DFT results

Compound, System, Method, Remark, Result
clean copper (111) surface, "reaction BuPO3H2 → O2P(OH)Bu* + H* (by O-H scission; BuPO3H2 = butylphosphonic acid), in-plane cell area 1.48 nm²", RPBE//r2SCAN+rVV10, not checked against measurements, "reaction energy before product desorption, relative to the separated reactants, with the surface annealed 0.39 eV"
Re on Hf's site beside a vacancy of S in free-standing monolayer 1T-HfS2, -, rev-vdW-DF2, not checked against measurements, pairing energy (> 0 is attractive) for neutral defects 0.85 eV